First-principles data

transition-state theory on optB88-vdW//r2SCAN+rVV10 gives the reaction O-H* + MoF6 → O-MoF5* + HF at a full inhibitor layer of acetylacetone (enol) (bound by Hacac → C5H7O2* + H*; 0.7 per nm²) on amorphous SiO2 with 4.1 OH per nm² (1.45 nm² cell, gas at 10 Pa) (remark: not checked against measurements; one patch of a glass that a learned potential made; the slab has a lower form; with estimated vibrations) an activation energy of the reaction from the adsorbed state, from the local Arrhenius slope at 400 °C of 0.90 eV, a log k (base 10, k in s⁻¹) for the surface reaction from the adsorbed state at 400 °C of 5.7, a log10 of the reverse rate constant in s⁻¹ at 400 °C of 7.7, an EA (Arrhenius) for volatile product desorption at 400 °C of 0.31 eV, a log10 of the rate coefficient for desorption of the gaseous product in s⁻¹ at 400 °C of 12.8 and a decadic logarithm of the reaction probability per incident molecule at 400 °C of -4.4.